## α-cristobalite SiO2(101) surface with 4.9 single silanol groups per nm², band of the O-H stretch of OH bonded to Hf (the 3rd highest in wavenumber of 3 such; one mode per cell) at the reacting site before the step Hf-O-H* + Zr(NMe2)4 → Hf-O-Zr(NMe2)3* + HNMe2 (earlier: HfCl4 binds at O-H and loses Cl as HCl, then H2O replaces the grafted group's Cl with OH, releasing HCl (three times)), 1.6 nm² cell
DFT-PBEsol results
remark: not checked against measurements; rough, from few k-points
infrared band strength per cell, summed over the two in-plane axes: 53 km/mol